CaIO6Tl (space group P312, #149) by PBEsol+D3(BJ) (remark: doubtful: it includes the strain energy of another functional's geometry) -> ΔHf -1.13 eV/atom
Ta2Ti2WRu3 (space group P4mm) by rMS-RPBEl -> ΔHf -0.47 eV/atom
CoNa2NiO4 (space group C2/m, #12), under +1.8% shear between [100] and [010] by PBEsol -> DOS within ~0.2 eV of EF 0.354 states/eV per atom, electron spin polarization in an energy window around EF 98.80 %, maximum spin magnetic moment on a single atom 0.812 Bohr magnetons, energy difference ΔE with respect to the unstrained lattice 0.644 meV atom⁻¹, shear stress 1.228 GPa
Ge4SeSn2Te5 (space group P3m1, #156) by HSE06 (remark: doubtful: it includes the strain energy of another functional's geometry) -> ΔHf -0.13 eV/atom
AgClRb2 (space group Cmcm, #63) by LDA -> volume 34.5 Å³/atom
Sb2SO5 (space group Cm), at 5 GPa by HSE06 -> computed bandgap energy 3.14 eV
AlCrV (space group I4mm, #107) by PBEsol -> volumetric mass density 5.495 g/cc, mean NN distance 2.484 Å, unit cell dimension a 3.023 Å, c lattice constant 8.594 Å, ⟨d⟩ from the Cr site to its 12 NNs 2.667 Å
CdK2P2Rb2 (space group R-3m, #166) by r2SCAN -> softest optical mode frequency at q = 0 (negative if unstable) 44.29 1/cm